Formula & System & Theory & Remark & Result \\
\hline
loss of one Cl atom from adsorbed RuCl2(CO)2 to the Ru(0001) surface, leaving RuCl(CO)2* and Cl* & - & optB88-vdW//rev-vdW-DF2 & this method puts whole depositions too far uphill & reaction energy relative to isolated adsorbed species, without coadsorbate interactions 0.02 eV \\
Si(100)-(2×1), with one Cl on each dimer atom & reaction Mo(CO)6 → Mo(CO)5* + CO, 1.18 nm² cell & rev-vdW-DF2//r2SCAN+rVV10 & not checked against measurements & adsorbed-product state energy with respect to the isolated reactants 0.91 eV; reaction energy from the separated reactants to the separated products 1.03 eV; desorption energy E$_{des}$ of the gas-phase product 0.13 eV \\
H-covered AlN(0001)-(2×2) surface with N adatoms & reaction SiH4(g) + H* → SiH3* + H2(g) (exchange with a surface group; the molecule's H atom bonds to the surface group's H atom, and the rest of the molecule stays on the surface) at a surface N adatom, slab model with a 1.00 nm² lateral cell & HSE06-D3(BJ)//r2SCAN+rVV10 & not checked against measurements; the product isn't quite the equation's & E(adsorbed products) − E(separated reactants), before desorption 2.22 eV \\
CCHC* → CHC* + C* on Ir(211) & - & r2SCAN+rVV10//rev-vdW-DF2 & not checked against measurements & reaction energy relative to isolated adsorbed species, without coadsorbate interactions -0.55 eV \\
the reaction cyclo[CH2CH2CH2CH2CH2CH2]* → cyclo[CH2CH2CH2CH2CH2CH]* + H* on Mo/N-terminated β-Mo2N(001) & - & r2SCAN+rVV10//rev-vdW-DF2 & not checked against measurements & reaction energy relative to isolated adsorbed species, without coadsorbate interactions -0.17 eV \\
hydrogenated amorphous silicon carbide (SiC:H) with 42% H (modelled as Si40C44H60) & reaction Si-Si + H2 → Si-H + H-Si of one molecule with one Si-Si bond, at one 2.41 Å bond picked as typical, with the attacked Si bonded to 3 C and 1 Si, and the leaving Si to 3 C and 1 Si at angles of 100°, 104° and 118° to the bond & r2SCAN+rVV10 & this method missed its lab check on reaction energies; the glass is a bond-switching model & reaction energy ΔE referenced to the isolated molecule and the bare glass, negative if favorable 0.24 eV \\
β-Si$_3$N$_4$(0001) surface with 6.0 NH$_2$ and 6.0 NH groups per nm² & etch step (*N)2SiF2 + CH2F2(g) → (*N)SiF3 + *N(CH2F) (CH2F2 breaking the Si-N back bond; once the site has reacted with 1 HF; the site also has a dative bond to *NH2), periodic surface cell, 1.50 nm² in area & HSE06-D3(BJ)//r2SCAN+rVV10 & not checked against measurements; other bonds change too & minimum ΔE$_{rxn}$ over the sites sampled (separated reactants → product) -0.25 eV \\
the reaction SiBr2Cl* → SiBrCl* + Br* on Si-terminated tetragonal MoSi2(112) & - & RPBE//rev-vdW-DF2 & not checked against measurements & reaction energy relative to isolated adsorbed species, without coadsorbate interactions -0.22 eV \\
SiH$_2$Cl$_2$* dissociation to SiHCl$_2$* + H* over Si-precovered, Si-terminated CoSi$_2$(111) (16.1 adatoms/nm²) & slab area 1.12 × 10⁻¹⁴ cm² per cell & r2SCAN+rVV10//rev-vdW-DF2 & not checked against measurements & reaction energy relative to isolated adsorbed species, without coadsorbate interactions -1.03 eV \\
the reaction TiBr4* → TiBr3* + Br* on N/Ti-terminated TiN(100) & - & rev-vdW-DF2 & this method puts whole depositions too far uphill & reaction energy relative to isolated adsorbed species, without coadsorbate interactions 0.78 eV \\
cyclo[C(CH$_2$CH$_3$)(SiH)CHCHCHCH]* decomposition to (EtCp)* and SiH* over Ni-terminated δ-Ni$_2$Si(100) (indexed with b < a < c) & - & optB88-vdW//rev-vdW-DF2 & not checked against measurements & reaction energy relative to isolated adsorbed species, without coadsorbate interactions -0.17 eV \\
a-SiO$_2$ with an OH site density of 4.1 sites/nm² & reaction O-H* + Hf(NMe2)4 → O-Hf(NMe2)3* + HNMe2 (Hf(NMe2)4 = tetrakis(dimethylamido)hafnium) at a full inhibitor layer of trimethoxy(phenyl)silane (bound by SiPh(OMe)3 + H* → SiC8H11O2* + CH4O; 2.1 per nm²), 1.45 nm² of surface per supercell & r2SCAN+rVV10 & not checked against measurements; one patch of a glass that a learned potential made; the slab has a lower form & adsorbed-product state energy with respect to the isolated reactants -1.44 eV; reaction energy from the separated reactants to the separated products -1.29 eV \\
clean Cu(111) surface & reaction Hf(NMe2)4 → C8H23HfN4* + H* (by C-H scission; Hf(NMe2)4 = tetrakis(dimethylamido)hafnium) at a full inhibitor layer of HCOOH (bound by HCOOH → CHO2* + ½ H2; 6.7 per nm²), 1.48 nm² of surface per supercell & optB88-vdW//r2SCAN+rVV10 & not checked against measurements; the inhibitors move aside, over an unknown barrier & adsorbed-product state energy with respect to the isolated reactants -1.40 eV \\
bare Si0.5Ge0.5(100), with buckled dimers (p(2×2)) & reaction SiH3Me → SiH2Me* + H* (SiH3Me = methylsilane), 1.22 nm² cell & rev-vdW-DF2//r2SCAN+rVV10 & not checked against measurements; one random arrangement of the alloy & adsorbed-product state energy with respect to the isolated reactants -1.61 eV \\
reaction Ru(EtCp)2* → Ru(cyclo[C(CHCH3)CHCHCHCH])(EtCp)* + H* on Al-terminated RuAl(100) & - & RPBE//rev-vdW-DF2 & this method puts whole depositions too far uphill; a bond is so stretched that an adsorbate may be little more than its pieces & reaction energy relative to isolated adsorbed species, without coadsorbate interactions -0.08 eV \\
dissociation step *Al(C2H5)Cl2 → *AlCl2 + *C2H5 on the Al-terminated (001) facet of theta-phase CuAl2 & - & rev-vdW-DF2 & this method puts whole depositions too far uphill & reaction energy relative to isolated adsorbed species, without coadsorbate interactions 0.16 eV \\
hydrogenated amorphous silicon carbonitride (SiCN:H) with 21% H (modelled as Si46N32C26H28) & reaction Si-N + H2O → Si-OH + H-N of one molecule with one Si-N bond, at one 1.84 Å bond picked for a low transition state, with the attacked Si bonded to 1 N and 3 C, and the leaving N to 3 Si at angles of 84° and 132° to the bond & PBE0-D3(BJ) on r2SCAN+rVV10 geometries & the same calculation in r2SCAN+rVV10 missed its lab check on reaction energies; the glass is a bond-switching model; this glass's gap and easiest reactions may be those of defects & reaction energy ΔE referenced to the isolated molecule and the bare glass, negative if favorable -1.73 eV \\
surface reaction MoCl$_4$* + B* ⟶ MoCl$_3$* + BCl* on the Mo(111) slab & - & optB88-vdW//rev-vdW-DF2 & this method puts whole depositions too far uphill & reaction energy relative to isolated adsorbed species, without coadsorbate interactions -1.21 eV \\
iodine transfer from adsorbed SiClI$_3$ to the Si-terminated TiSi(210) surface (b < c < a setting) to form adsorbed SiClI$_2$ & - & optB88-vdW//rev-vdW-DF2 & not checked against measurements; an adsorbate has partly split & reaction energy relative to isolated adsorbed species, without coadsorbate interactions -0.73 eV \\
a-Hf$_2$Si$_2$O$_5$N$_2$ & reaction Si-N + H2O → Si-OH + H-N of one molecule with one Si-N bond, minimum from a search over such bonds & r2SCAN+rVV10 & this method missed its lab check on reaction energies; a learned potential made the glass; the search is unsure in glasses with a metal & reaction energy ΔE referenced to the isolated molecule and the bare glass, negative if favorable -2.39 eV \\
*CH$_3$NH → *CH$_3$ + *NH on the Al-terminated (110) facet of Al$_3$Ta & - & rev-vdW-DF2 & not checked against measurements & reaction energy relative to isolated adsorbed species, without coadsorbate interactions -0.28 eV \\
SiBr$_2$Cl$_2$_ad → SiBr$_2$Cl_ad + Cl_ad on TiSi$_2$(021) (C49 phase, Si termination, axes b > c > a) & - & optB88-vdW//rev-vdW-DF2 & not checked against measurements & reaction energy relative to isolated adsorbed species, without coadsorbate interactions -1.19 eV \\
RuSi(110) (CsCl type, Ru/Si-terminated): cyclo[C(CH$_2$CH$_3$)CH$_2$CH$_2$CH$_2$CH]* → cyclo[C(CH$_2$CH$_3$)CH$_2$CH$_2$CHCH]* + H* & - & optB88-vdW//rev-vdW-DF2 & not checked against measurements & reaction energy relative to isolated adsorbed species, without coadsorbate interactions 0.34 eV \\
reaction cyclo[C(CH2CH3)CH2CH2CHCH]* → EtCpH* + H* on Si-terminated IrSi(011) (axes b < a < c) & EtCpH: 1-ethylcyclopentadiene & optB88-vdW//rev-vdW-DF2 & not checked against measurements & reaction energy relative to isolated adsorbed species, without coadsorbate interactions 0.14 eV \\